{"compound": "Ge-doped cubic BN (F-43m) with 3.12% of the N sites substituted (2.7×10²¹ cm⁻³)", "system": "periodic impurity array (q = 0), undoped r2SCAN latt. params., site sym. 3m, w/o SOC", "method": "TASK on r²SCAN geometries", "remark": "not checked against measurements; another form is close in energy, and other methods may prefer it", "calculated mean energy of the second-lowest minority-spin impurity band in the gap (above the valence band edge) [eV]": 3.19, "calculated bottom of the second-lowest minority-spin impurity band in the gap (above the valence band edge) [eV]": 2.89, "calculated top of the second-lowest minority-spin impurity band in the gap (above the valence band edge) [eV]": 3.48, "filling of the second-lowest minority-spin impurity band in the gap [%]": 0.0, "share on Ge of the second-lowest minority-spin impurity band in the gap [%]": 37, "share on Ge's neighbors of the second-lowest minority-spin impurity band in the gap [%]": 27}